| Formula | Case | Method | Result |
|---|---|---|---|
| phase III potassium nitrate | +1% uniaxial strain along [1-100] | DFT-PBE | calculated band gap 3.0 eV |
| D0a Cu₃Al | +1% biaxial strain in the (010) plane | EAM (force field) | volume 13 Å³/atom |